First-principles data

Formula; System; Method; Remark; Result
hydroxylated α-Al2O3(0001), with 15.3 bridging OH per nm²; "reaction O-H* + O-Al(OMe)2* → (O)2Al(OMe)* + MeOH (later ligand exchange; following O-H* + Al(OMe)3 → O-Al(OMe)2* + MeOH; the grafted Al is bonded to one O and two OH of the surface), calculated in a cell of 1.37 square nanometers"; r2SCAN+rVV10; -; "highest occupied level of the slab (before the step, relative to vacuum) -5.73 eV; lowest unoccupied level of the slab (before the step, relative to vacuum) -0.84 eV; change in the cell's outward dipole (at the transition state, from the surface before the step) 0.25 e Å"
(101) surface of α-cristobalite SiO2 with 4.9 Q³ silanols per nm²; "reaction O-Si(NCO)3* + H2O → O-Si(NCO)2(OH)* + HNCO (co-reactant's ligand exchange; following O-H* + Si(NCO)4 → O-Si(NCO)3* + HNCO; the grafted Si is bonded to one O of the surface), calculated in a cell of 1.63 square nanometers"; r2SCAN+rVV10; -; "highest occupied level of the slab (before the step, relative to vacuum) -7.89 eV; lowest unoccupied level of the slab (before the step, relative to vacuum) -1.54 eV; change in the cell's outward dipole (at the transition state, from the surface before the step) -0.44 e Å"
H-terminated Si0.5Ge0.5(100)-(2×1) with one H per dimer atom; "etch step (*Ge)2GeH2 → the surface without it + GeH2(g) (GeH2 leaving; once the site has reacted with 1 H2), computational cell spanning 1.22 nm² in the surface plane"; r2SCAN+rVV10; "its k-points omit Γ, so the gap may be too wide; one random arrangement of the alloy"; "highest occupied level of the slab (before the step, relative to vacuum) -5.06 eV; lowest unoccupied level of the slab (before the step, relative to vacuum) -3.32 eV; highest occupied level of the slab (after the step, with any gaseous product gone, relative to vacuum) -5.17 eV; lowest unoccupied level of the slab (after the step, with any gaseous product gone, relative to vacuum) -4.50 eV"
clean Si(001)-2×1; reaction Si3H8(g) → SiH(SiH3)2* + H* (dissociative adsorption) at facing atoms of two dimer rows (bare Si and bare Si), 2.36 nm² cell; r2SCAN+rVV10; its k-points omit Γ, so the gap may be too wide; "highest occupied level of the slab (before the step, relative to vacuum) -5.35 eV; lowest unoccupied level of the slab (before the step, relative to vacuum) -4.77 eV"
β-Si3N4(0001) with 6.0 NH2 and 6.0 NH per nm²; etch step (*N)2(*NH)SiBr + HCl(g) → (*N)2(*NH)SiCl + HBr(g) (HCl replacing Br), 1.50 nm² cell; r2SCAN+rVV10; -; "highest occupied level of the slab (before the step, relative to vacuum) -4.57 eV; lowest unoccupied level of the slab (before the step, relative to vacuum) -0.64 eV; highest occupied level of the slab (after the step, with any gaseous product gone, relative to vacuum) -4.51 eV; lowest unoccupied level of the slab (after the step, with any gaseous product gone, relative to vacuum) -0.60 eV"
AlN(10-10) with every surface Al capped by one NH2 and every surface N by one H; "reaction N-H* + N-Al(NH2)2* → (N)2Al(NH2)* + NH3 (condensation; following N-H* + AlMe3 → N-AlMe2* + CH4 and then N-AlMe2* + NH3 → N-AlMe(NH2)* + CH4 and then N-AlMe(NH2)* + NH3 → N-Al(NH2)2* + CH4; the grafted Al is bonded to one N and one NH2 of the surface), calculated in a cell of 0.93 square nanometers"; r2SCAN+rVV10; -; "highest occupied level of the slab (before the step, relative to vacuum) -5.08 eV; lowest unoccupied level of the slab (before the step, relative to vacuum) -1.01 eV; change in the cell's outward dipole (at the transition state, from the surface before the step) 0.10 e Å"
hydrogen-terminated germanium (111) with one Ge-H bond per top-layer atom; etch step (*Ge)GeH2Cl + HF(g) → *GeH + GeH2ClF(g) (HF breaking the last Ge-Ge back bond), computational cell spanning 1.25 nm² in the surface plane; r2SCAN+rVV10; its k-points omit Γ, so the gap may be too wide; "highest occupied level of the slab (before the step, relative to vacuum) -4.93 eV; lowest unoccupied level of the slab (before the step, relative to vacuum) -3.44 eV; highest occupied level of the slab (after the step, with any gaseous product gone, relative to vacuum) -4.69 eV"
fluorinated monoclinic ZrO2(001), with 7.5 bridging F per nm²; etch step *ZrF2 + HCl(g) → *ZrF2-Cl + H (on 1 O) (HCl splitting its H-Cl bond), 1.07 nm² cell; r2SCAN+rVV10; -; "highest occupied level of the slab (before the step, relative to vacuum) -8.13 eV; lowest unoccupied level of the slab (before the step, relative to vacuum) -3.71 eV; change in the cell's outward dipole (with the products adsorbed, from the surface before the step) -0.16 e Å"